Calculated properties

## the aqueous oxidation of the Si-As bond of SiH2(OH)-AsH2 (a cluster model of arsenic-doped silicon) by ClO⁻, 3 further explicit waters, etchant at 1 mol/L, an alternative to the lowest path found, multistep oxidation
ωB97M-V/SMD//B3LYP-D4 results
remark: this method missed its lab check; only the oxidant's O transfer was searched, and its Cl transfer may be much faster
overall free-energy barrier ΔG‡ (25 °C, largest climb from the reactants or any earlier minimum): 49.6 kJ/mol

## Si nitride Si-N scission by HF (SiF$_3$-NHSiH$_3$ cluster, aqueous phase), 1 further explicit water, etchant at 1 mol/L, associative path
PBE0-D3(BJ)/SMD//B3LYP-D4 results
remark: this method missed its lab check; rough, as its top isn't a saddle; ωB97M-V's Si-N barriers are far below those from measured etch rates
overall free-energy barrier ΔG‡ (25 °C, largest climb from the reactants or any earlier minimum): 52.3 kJ/mol
log10 of the Eyring rate constant per bond (s⁻¹) at 25 °C and 1 M etchant: 3.6

## the aqueous cleavage of the Si-O bond of Si(CH3)(OH)2-OSi(OH)3 (a cluster model of a low-k organosilicate) by water (helped by NH3), 3 further explicit waters, etchant at 1 mol/L, associative path
PBE0-D3(BJ)/SMD//B3LYP-D4 results
remark: this method missed its lab check
overall free-energy barrier ΔG‡ (25 °C, largest climb from the reactants or any earlier minimum): 70.5 kJ/mol
log10 of the Eyring rate constant per bond (s⁻¹) at 25 °C and 1 M etchant: 0.4

## the aqueous cleavage of the Si-Ge bond of SiH(GeH3)(OH)-GeH3 (a cluster model of SiGe) by OH⁻ with N(CH3)4⁺, 3 further explicit waters, etchant at 1 mol/L, its parts already together, associative path
PBE0-D3(BJ)/SMD//B3LYP-D4 results
remark: this method missed its lab check; ωB97M-V's barriers for Ge and SiGe are far above those from measured etch rates
overall free-energy barrier ΔG‡ (25 °C, largest climb from the reactants or any earlier minimum): 65.0 kJ/mol
log10 of the Eyring rate constant per bond (s⁻¹) at 25 °C and 1 M preassociated etchant: 1.4

## HCl attack on a Ti(OH)$_2$F-OTi(OH)$_3$ cluster representing TiO$_2$ with Ti–O bond rupture in aqueous medium, +3 explicit H2O, 1 M etchant in already associated form, alternative to the lowest route found, entering ligand binds the metal first
ωB97M-V/SMD//B3LYP-D4 results
remark: this method missed its lab check; the metal has fewer neighbors than in many solids, so may react far more easily than its film; the metal may hold too few waters; ωB97M-V's barriers on metals are below measured ones; forms with a further bridge, which can be much lower, were left out
overall free-energy barrier ΔG‡ (25 °C, largest climb from the reactants or any earlier minimum): 42.2 kJ/mol

## aqueous cleavage of the Si-Si bond of Si(OH)3-SiH2PH2 (a cluster model of phosphorus-doped silicon) by HF, 3 added explicit waters, c(etchant) = 1 mol/L, along the associative path
DLPNO-CCSD(T)/CBS//B3LYP-D4 plus ωB97M-V/SMD solvation results
remark: this method missed its lab check
overall free-energy barrier ΔG‡ (25 °C, largest climb from the reactants or any earlier minimum): 85.5 kJ/mol
log10 of the Eyring rate constant per bond (s⁻¹) at 25 °C and 1 M etchant: -2.2

## H$_3$PO$_4$ attack on a Ti(OH)$_3$-OTi(OH)$_3$ cluster representing TiO$_2$ with Ti–O bond rupture in aqueous medium, no further explicit waters, etchant at 1 mol/L, an alternative to the lowest path found, a path on which the metal first binds the new group
PBE0-D3(BJ)/SMD//B3LYP-D4 results
remark: this method missed its lab check; the metal has fewer neighbors than in many solids, so may react far more easily than its film; the metal may hold too few waters; ωB97M-V's barriers on metals are below measured ones; forms with a further bridge, which can be much lower, were left out
overall free-energy barrier ΔG‡ (25 °C, largest climb from the reactants or any earlier minimum): 60.6 kJ/mol

## the aqueous oxidation of the Ge-Si bond of Ge(SiH3)(OH)F-SiH3 (a cluster model of SiGe) by HO2⁻, 3 further explicit waters, etchant at 1 mol/L, an alternative to the lowest path found, multistep oxidation
ωB97M-V/C-PCM//B3LYP-D4 results
remark: this method missed its lab check; rough, as a constrained structure stands in for a saddle; ωB97M-V's barriers for Ge and SiGe are far above those from measured etch rates
overall free-energy barrier ΔG‡ (25 °C, largest climb from the reactants or any earlier minimum): 49.8 kJ/mol

## HF-induced cleavage of the Si-C bond of SiF$_3$-CH$_2$F in water (cluster model of an as-deposited or plasma-treated low-k film), 3 added explicit waters, c(etchant) = 1 mol/L, along the associative path
DLPNO-CCSD(T)/CBS//B3LYP-D4 plus ωB97M-V/SMD solvation results
remark: this method missed its lab check
ΔG‡(25 °C, largest rise from reactants or any earlier minimum, incl. off-path): 135.9 kJ/mol
log10 of the Eyring rate constant per bond (s⁻¹) at 25 °C and 1 M etchant: -11.0

## F⁻-induced scission of the Hf–O bond of HfF$_3$-OSi(OH)$_3$ (a model cluster for Hf silicate) in water, 3 additional explicit water molecules, 1 M etchant, pathway in which the metal first binds the incoming group
LC-ωPBE-D3(BJ)/SMD//B3LYP-D4 results
remark: this method missed its lab check; the metal has fewer neighbors than in many solids, so may react far more easily than its film; the metal may hold too few waters; ωB97M-V's barriers on metals are below measured ones; forms with a further bridge, which can be much lower, were left out
overall free-energy barrier ΔG‡ (25 °C, largest climb from the reactants or any earlier minimum): 55.1 kJ/mol
log10 of the Eyring rate constant per bond (s⁻¹) at 25 °C and 1 M etchant: 3.1

## HF attack on a Ge(OH)$_3$-OGe(OH)$_3$ cluster representing GeO$_2$ with Ge–O bond rupture in aqueous medium, 1 M etchant, no further explicit water, associative pathway, an alternative to the lowest one found
PBE0-D3(BJ)/SMD//B3LYP-D4 results
remark: this method missed its lab check
overall free-energy barrier ΔG‡ (25 °C, largest climb from the reactants or any earlier minimum): 76.4 kJ/mol

## aqueous cleavage of the Si-Si bond of Si(OH)3-SiH2PH2 (a cluster model of phosphorus-doped silicon) by water, 3 additional explicit water molecules, pure water, associative pathway, not the lowest one found
ωB97M-V/SMD//B3LYP-D4 results
remark: this method missed its lab check
overall free-energy barrier ΔG‡ (25 °C, largest climb from the reactants or any earlier minimum): 102.1 kJ/mol

## the aqueous cleavage of the Zr-O bond of Zr(OH)F2-OZr(OH)3 (a cluster model of ZrO2) by H3PO4, 3 further explicit waters, etchant at 1 mol/L, a path on which the metal first binds the new group
LC-ωPBE-D3(BJ)/SMD//B3LYP-D4 results
remark: this method missed its lab check; the metal has fewer neighbors than in many solids, so may react far more easily than its film; the metal may hold too few waters; ωB97M-V's barriers on metals are below measured ones; forms with a further bridge, which can be much lower, were left out
overall free-energy barrier ΔG‡ (25 °C, largest climb from the reactants or any earlier minimum): 49.2 kJ/mol
log10 of the Eyring rate constant per bond (s⁻¹) at 25 °C and 1 M etchant: 4.2

## Si nitride Si-N scission by H$_2$SO$_4$ (SiF$_3$-NHSiH$_3$ cluster, aqueous phase), 3 additional explicit water molecules, 1 M preassociated etchant, associative pathway
ωB97M-V/C-PCM//B3LYP-D4 results
remark: this method missed its lab check; counts from a minimum that may not be reached; rough, as its top isn't a saddle; ωB97M-V's Si-N barriers are far below those from measured etch rates
ΔG‡(25 °C, largest rise from reactants or any earlier minimum, incl. off-path): 57.1 kJ/mol
log10 of the Eyring rate constant per bond (s⁻¹) at 25 °C and 1 M preassociated etchant: 2.8

## oxidation of the Ge-H bond in the SiGe cluster model Ge(GeH$_3$)(SiH$_3$)$_2$-H by aqueous peracetic acid, one-step oxidation pathway at c$_{etchant}$ = 1 M, model with 3 additional explicit H₂O
ωB97M-V/SMD//B3LYP-D4 results
remark: this method missed its lab check; B3LYP-D4 and ωB97M-V disagree, so the saddle may be misplaced; probably too high, as this functional overestimates saddles with a long O-O bond; ωB97M-V's barriers for Ge and SiGe are far above those from measured etch rates
overall free-energy barrier ΔG‡ (25 °C, largest climb from the reactants or any earlier minimum): 119.6 kJ/mol
log10 of the Eyring rate constant per bond (s⁻¹) at 25 °C and 1 M etchant: -8.2
base-10 logarithm of the second-order rate constant per bond in L/(mol·s) from the Eyring equation at 25 °C and infinite dilution: -8.2

## Si–Si scission by aqueous HF/H$_3$O⁺ in SiH$_2$F-SiH$_3$ (Si cluster model), 3 additional explicit water molecules, 1 M preassociated etchant, associative pathway
LC-ωPBE-D3(BJ)/SMD//B3LYP-D4 results
remark: this method missed its lab check
overall free-energy barrier ΔG‡ (25 °C, largest climb from the reactants or any earlier minimum): 133.2 kJ/mol
log10 of the Eyring rate constant per bond (s⁻¹) at 25 °C and 1 M preassociated etchant: -10.5

## cleavage of the Hf–O bond by H$_2$O$_2$ (O–O bond retained) in water for the Hf(OH)F$_2$-OHf(OH)$_3$ cluster model of HfO$_2$, 3 additional explicit water molecules, 1 M etchant, alternative to the lowest pathway found, incoming group binds to the metal first
ωB97M-V/SMD//B3LYP-D4 results
remark: this method missed its lab check; the metal has fewer neighbors than in many solids, so may react far more easily than its film; the metal may hold too few waters; ωB97M-V's barriers on metals are below measured ones; forms with a further bridge, which can be much lower, were left out
overall free-energy barrier ΔG‡ (25 °C, largest climb from the reactants or any earlier minimum): 73.3 kJ/mol

## aqueous-phase reaction of H2O with Si(OH)$_3$-Si(SiH$_3$)$_3$ (Si cluster model) that breaks the Si-Si bond, microsolvated by 3 additional waters, in pure water, associative channel
r2SCAN-D4/SMD//B3LYP-D4 results
remark: this method missed its lab check
overall free-energy barrier ΔG‡ (25 °C, largest climb from the reactants or any earlier minimum): 59.6 kJ/mol
lg(k/s⁻¹) per bond from Eyring theory in pure H2O at 25 °C: 2.3

## aqueous oxidation of the Si-Sb bond of SiF3-SbH2 (a cluster model of antimony-doped silicon) by H2O2, multistep oxidation in 1 M etchant with 3 extra explicit solvent waters
r2SCAN-D4/SMD//B3LYP-D4 results
remark: this method missed its lab check
overall free-energy barrier ΔG‡ (25 °C, largest climb from the reactants or any earlier minimum): 29.0 kJ/mol
log10 of the Eyring rate constant per bond (s⁻¹) at 25 °C and 1 M etchant: 7.7

## the aqueous cleavage of the Si-Si bond of Si(SiH3)F2-SiH3 (a cluster model of silicon) by HF2⁻, 6 further explicit waters, etchant at 1 mol/L, associative path
PBE0-D3(BJ)/SMD//B3LYP-D4 results
remark: this method missed its lab check; rough, as its top isn't a saddle; B3LYP-D4 and ωB97M-V disagree, so the saddle may be misplaced
overall free-energy barrier ΔG‡ (25 °C, largest climb from the reactants or any earlier minimum): 55.1 kJ/mol
log10 of the Eyring rate constant per bond (s⁻¹) at 25 °C and 1 M etchant: 3.1

## Si-H cleavage reaction between the NH$_2$O⁻ anion and the native oxide layer on Si in aqueous media (cluster model: Si(OSiH$_3$)(SiH$_3$)$_2$-H), 3 additional explicit water molecules, 1 M etchant, associative pathway, not the lowest path found
LC-ωPBE-D3(BJ)/SMD//B3LYP-D4 results
remark: this method missed its lab check
overall free-energy barrier ΔG‡ (25 °C, largest climb from the reactants or any earlier minimum): 73.9 kJ/mol

## aqueous-phase OH⁻ attack cleaving the Ge–N linkage of the GeF$_3$-NH$_2$ cluster representing an oxidized germanium nitride surface, 3 added explicit waters, c(etchant) = 1 mol/L, along the associative path
PBE0-D3(BJ)/SMD//B3LYP-D4 results
remark: this method missed its lab check
overall free-energy barrier ΔG‡ (25 °C, largest climb from the reactants or any earlier minimum): 46.7 kJ/mol
log10 of the Eyring rate constant per bond (s⁻¹) at 25 °C and 1 M etchant: 4.6

## the aqueous oxidation of the Si-Sn bond of Si(OH)3-SnH3 (a cluster model of SiGeSn) by peracetic acid, 3 further explicit waters, etchant at 1 mol/L, a second alternative to the lowest path found, multistep oxidation
PBE0-D3(BJ)/SMD//B3LYP-D4 results
remark: this method missed its lab check
overall free-energy barrier ΔG‡ (25 °C, largest climb from the reactants or any earlier minimum): 74.0 kJ/mol

## the aqueous oxidation of the Si-H bond of SiF3-H by H2O2 with HCl, 3 further explicit waters, etchant at 1 mol/L, its parts already together, multistep oxidation
ωB97M-V/SMD//B3LYP-D4 results
remark: this method missed its lab check
overall free-energy barrier ΔG‡ (25 °C, largest climb from the reactants or any earlier minimum): 96.0 kJ/mol
log10 of the Eyring rate constant per bond (s⁻¹) at 25 °C and 1 M preassociated etchant: -4.0

## SiH$_3$-SiH$_3$ as a silicon cluster model, Si-Si bond oxidized by HO$_2$⁻(aq), 1 further explicit water, etchant at 1 mol/L, an alternative to the lowest path found, multistep oxidation
PBE0-D3(BJ)/SMD//B3LYP-D4 results
remark: this method missed its lab check; with so few waters the barrier may be far off
overall free-energy barrier ΔG‡ (25 °C, largest climb from the reactants or any earlier minimum): 35.1 kJ/mol

## Si(OSiH$_3$)F$_2$–OSiH$_3$ + H$_3$O⁺(aq) (Si–O acid hydrolysis, SiO$_2$ cluster model), 1 extra explicit water, etchant concentration 1 mol dm⁻³, secondary associative pathway (the lowest path found is another)
r2SCAN-D4/SMD//B3LYP-D4 results
remark: this method missed its lab check; with so few waters the barrier may be far off
overall free-energy barrier ΔG‡ (25 °C, largest climb from the reactants or any earlier minimum): 110.2 kJ/mol

## B–O bond cleavage in B(OH)$_2$-OSi(OH)$_3$ (a borosilicate glass cluster model) by HF in aqueous solution, without additional explicit water molecules, etchant 1 mol L⁻¹, associative route
PBE0-D3(BJ)/SMD//B3LYP-D4 results
remark: this method missed its lab check
overall free-energy barrier ΔG‡ (25 °C, largest climb from the reactants or any earlier minimum): 97.7 kJ/mol
log10 of the Eyring rate constant per bond (s⁻¹) at 25 °C and 1 M etchant: -4.3

## solution-phase oxidation by HO$_2$⁻ of the Si–Si linkage in SiF$_3$–SiH(SiH$_3$)$_2$ (a cluster mimicking silicon, with water as solvent), extra explicit H2O: 3, etchant: 1 mol/L, path: alternative to lowest found, mechanism: multistep oxidation
ωB97M-V/C-PCM//B3LYP-D4 results
remark: this method missed its lab check; rough, as a constrained structure stands in for a saddle
overall free-energy barrier ΔG‡ (25 °C, largest climb from the reactants or any earlier minimum): 50.3 kJ/mol

## the aqueous cleavage of the Si-Br bond of SiH2(SiH3)-Br (a cluster model of silicon after a halogen's etch) by water (helped by HF), 3 further explicit waters, etchant at 1 mol/L, an alternative to the lowest path found, direct path with no adduct
PBE0-D3(BJ)/SMD//B3LYP-D4 results
remark: this method missed its lab check; rough, as a constrained structure stands in for a saddle
overall free-energy barrier ΔG‡ (25 °C, largest climb from the reactants or any earlier minimum): 34.4 kJ/mol

## reaction in which OH⁻, accompanied by N(CH$_3$)$_4$⁺, splits the Si–N bond of the silicon nitride model fragment Si(NH$_2$)F$_2$-NHSiH$_3$ in an aqueous medium, 3 additional explicit water molecules, 1 M preassociated etchant, associative pathway
PBE0-D3(BJ)/SMD//B3LYP-D4 results
remark: this method missed its lab check; ωB97M-V's Si-N barriers are far below those from measured etch rates
overall free-energy barrier ΔG‡ (25 °C, largest climb from the reactants or any earlier minimum): 49.0 kJ/mol
log10 of the Eyring rate constant per bond (s⁻¹) at 25 °C and 1 M preassociated etchant: 4.2

## reaction in which OH⁻, accompanied by N(CH$_3$)$_4$⁺, splits the Si–N bond of the silicon nitride model fragment Si(NH$_2$)F$_2$-N(SiH$_3$)$_2$ in an aqueous medium, 3 additional explicit water molecules, 1 M preassociated etchant, associative pathway
LC-ωPBE-D3(BJ)/SMD//B3LYP-D4 results
remark: this method missed its lab check; ωB97M-V's Si-N barriers are far below those from measured etch rates
overall free-energy barrier ΔG‡ (25 °C, largest climb from the reactants or any earlier minimum): 65.2 kJ/mol
log10 of the Eyring rate constant per bond (s⁻¹) at 25 °C and 1 M preassociated etchant: 1.4

## neutral hydrolysis of the Si–O bond in SiF$_3$-OPO(OH)$_2$ (a cluster model of phosphosilicate glass) in aqueous solution, microsolvated by 3 additional waters, in pure water, associative channel
PBE0-D3(BJ)/SMD//B3LYP-D4 results
remark: this method missed its lab check
overall free-energy barrier ΔG‡ (25 °C, largest climb from the reactants or any earlier minimum): 24.8 kJ/mol
lg(k/s⁻¹) per bond from Eyring theory in pure H2O at 25 °C: 8.4